- CH$_{2}$CH$_{2}$OH/Cu(111) adsorption system: rev-vdW-DF2 Bader charge on the adsorbate (net) -0.24 e, ΔΦ upon adsorption (1 adsorbate per 0.9 nm²) -0.78 eV, harmonic ν$_{max}$ of the adsorbate 3614 cm^-1
- CoH(PF$_{3}$)$_{2}$ on the mixed aluminum/cobalt-terminated CoAl (110) surface: rev-vdW-DF2 (remark: some starts fell apart, so it may be short-lived) Bader charge on the adsorbate (net) -0.64 e, ΔΦ upon adsorption (1 adsorbate per 0.91 nm²) 0.51 eV, harmonic ν$_{max}$ of the adsorbate 1430 cm^-1
- star-C4 adsorbed on Mo(321), star-C4: three bare carbon atoms around a fourth: rev-vdW-DF2 Bader charge on the adsorbate (net) -2.44 e, ΔΦ upon adsorption (1 adsorbate per 1.11 nm²) 0.23 eV, harmonic ν$_{max}$ of the adsorbate 1224 cm^-1
- adsorption system of Cl$_{2}$ on hydroxylated HfO$_{2}$(-111) (monoclinic phase), 2.3 terminal and 2.3 bridging OH nm^-2, coverage 0.76 per nm², intact: r2SCAN+rVV10 Bader charge on the adsorbate (net, positive for electron loss) -0.15 e, ΔE$_{vac}$ on adsorption 0.18 eV
- Mo(NH$_{2}$)I$_{3}$ on Mo/N-terminated β-Mo$_{2}$N(001): rev-vdW-DF2 (remark: the program warned about an electronic state; close to its periodic image, so may depend on the cell's size; some starts fell apart, so it may be short-lived) Bader charge on the adsorbate (net) -0.89 e, ΔΦ upon adsorption (1 adsorbate per 1.08 nm²) -0.02 eV, harmonic ν$_{max}$ of the adsorbate 3416 cm^-1
- SiH2OH adsorbed on Ru(10-11): rev-vdW-DF2 (remark: some starts fell apart, so it may be short-lived) Bader charge on the adsorbate (net) 0.22 e, ΔΦ upon adsorption (1 adsorbate per 0.93 nm²) -0.26 eV, harmonic ν$_{max}$ of the adsorbate 3718 cm^-1
- Hf(OMe)4 adsorbed on diamond(100)-(2×1), with one H on each dimer atom, coverage 0.99 per nm², intact: r2SCAN+rVV10 Bader charge on the adsorbate (net, positive for electron loss) -0.02 e, ΔE$_{vac}$ on adsorption -0.53 eV
- SiCl$_{2}$N(CH$_{3}$)$_{2}$ on MnP-type RhSi(011), Si-terminated, in the b < a < c axis setting: rev-vdW-DF2 Bader charge on the adsorbate (net) -0.09 e, ΔΦ upon adsorption (1 adsorbate per 1.58 nm²) -0.45 eV, harmonic ν$_{max}$ of the adsorbate 3029 cm^-1